HSE06@PBE run on AgBa2Sb in Fm-3m finished: calculated lowest direct bandgap = 0.895 eV